{"formula": "3C-SiC", "sg": "F-43m", "case": "P on Si's site next to a vacancy of Si, 3C polytype, charge -1, spin 1, about Cs symmetry, nucleus: Si with 4 C at 1.83 to 1.91 Å, 1.83 Å from the atom with the most spin, mean of 2 alike", "xc": "r²SCAN on HSE06 geometries", "remark": "the isotropic part lacks core polarization", "²⁹Si isotropic hyperfine coupling constant [MHz]": 11.3, "anisotropic ²⁹Si hyperfine constant b (A∥ = a + 2b) [MHz]": -0.38}
{"formula": "substrate-free Hf0.5Zr0.5O2 film 6 cation layers thick, cut parallel to the (101) plane of the tetragonal P42/nmc crystal", "case": "indexed on a 3.6 × 3.6 × 5.2 Å cell, Hf and Zr in alternate planes, bare, doped with 2 Nd for Hf and 1 O vacancy per 45 Å² cell, dopants in the second cation layer", "xc": "LDA on r²SCAN+rVV10 geometries", "remark": "not checked against measurements; the doped film is only metastable", "solution energy of Nd taking up hexagonal Nd2O3 and giving off monoclinic HfO2 [eV per Nd]": -0.667, "ΔE_vac(doped) − ΔE_vac(undoped) with ΔE_vac taken as dopant-side face minus far face [eV]": -1.19}
{"formula": "amorphous 1:4:1 indium-gallium-zinc oxide", "case": "O atom (bonded to 2 In and 1 Ga; 2.91 Å from the defect) at interstitial H (charge -1; as H on metal; nearest metals Ga at 1.5 Å, Ga at 2.6 Å, Ga at 2.6 Å, In at 2.9 Å and Zn at 3.2 Å)", "xc": "HSE06 on r²SCAN geometries", "remark": "such values missed their lab check; a learned potential made the glass; usually not the lowest form at this charge; includes a lasting rearrangement of the glass", "C_Q (e²qQ/h) of ¹⁷O [MHz]": 5.71}
{"formula": "amorphous 1:3:2 indium-gallium-zinc oxide", "case": "Ga atom (bonded to 4 O; 3.65 Å from the defect) at an O vacancy (charge 0; the missing O was bonded to 2 Ga and 2 Zn; nearest metals Zn at 1.5 Å, Ga at 1.5 Å, Zn at 2.3 Å, Ga at 2.3 Å and Ga at 3.5 Å)", "xc": "HSE06 on r²SCAN geometries", "remark": "such values missed their lab check; a learned potential made the glass", "quadrupole interaction constant C_Q of the ⁷¹Ga nucleus [MHz]": -15.9}